Calculated properties

trigonal barium borophosphate in P3₁21, no. 152 by r²SCAN + SOC → SOC-induced valence-band spin splitting 0.00 meV, conduction-band spin splitting 0.00 meV
Ra2HfSnO6 in Fm-3m by r²SCAN + SOC → SOC-induced valence-band spin splitting 0.00 meV, spin-splitting coefficient αVB 0.00 eV Å, conduction-band spin splitting 0.00 meV, spin-splitting strength α in the conduction band 0.00 eV Å
tetragonal ZrBeLi₆F₁₂ in I4₁/amd, no. 141 by r²SCAN + SOC → SOC-induced valence-band spin splitting 0.00 meV, spin-splitting coefficient αVB 0.00 eV Å, conduction-band spin splitting 0.00 meV, spin-splitting strength α in the conduction band 0.00 eV Å
rhombohedral Sb₂TeS₂ in R3m, no. 160 by r²SCAN + SOC → SOC-induced valence-band spin splitting 89 meV, conduction-band spin splitting 390 meV, spin-splitting strength α in the conduction band 3.5 eV Å
Ba3SiSe5 in Pnma by r²SCAN + SOC → SOC-induced valence-band spin splitting 0.00 meV, spin-splitting coefficient αVB 0.00 eV Å, conduction-band spin splitting 0.00 meV, spin-splitting strength α in the conduction band 0.00 eV Å
C10H28ClN5O11S in C2 by r²SCAN + SOC → SOC-induced valence-band spin splitting 0.00 meV, conduction-band spin splitting 0.00 meV
C12H10Li2N4O10 in P21/m by r²SCAN + SOC → SOC-induced valence-band spin splitting 0.00 meV, spin-splitting coefficient αVB 0.00 eV Å, conduction-band spin splitting 0.00 meV, spin-splitting strength α in the conduction band 0.00 eV Å
trigonal HgCa₂K₃F₉ in P3̄m1, no. 164 by r²SCAN + SOC → SOC-induced valence-band spin splitting 0.00 meV, spin-splitting coefficient αVB 0.00 eV Å, conduction-band spin splitting 0.00 meV, spin-splitting strength α in the conduction band 0.00 eV Å